Calculated properties

GaHf₂N [No. 194], under uniaxial strain of +1.5% in the [11̄00] direction, other dimensions fixed by LDA (remark: doubtful) -> density of states within about 0.2 eV of the Fermi energy 0.307 states/eV per atom
Zn₃CdSe₃Te [No. 156], lattice parameters set to MgZn₃Se₃Te values by DD-RSH-CAM -> calculated VBM–CBM gap 1.89 eV
Li₂GeSe₃ [No. 44] by LDA -> volume per atom 22.3 Å3/atom
BaAu2SnTe2Se2 [C2] by HSE06 -> calculated smallest valence-to-conduction band gap at the same k-point 1.391 eV